Computed values

compound  case  functional  remark  binding energy offset of the ruthenium 3d5/2 photoemission peak from the substrate's own peak [eV]  Ru 3d5/2 core-level shift excluding final-state screening, relative to the same line of the substrate [eV]  Ru 3d5/2 core-level shift from the substrate line (final-state part only) [eV]
clean RuAl(110)  surface Ru atom (bonded to H, 6 Al and 4 Ru; 0.1 Å above the adsorbate-free surface's top heavy atom) beside intact adsorbed Pt(MeCp)Me3, surface coverage 1.00 nm⁻²  r²SCAN ΔSCF on r²SCAN+rVV10 geometries  its lab check passed, but had no case like this; partly dissociated, with a bond stretched by over 18%; at best metastable, as a reacted form is lower  -0.13  -0.10  -0.03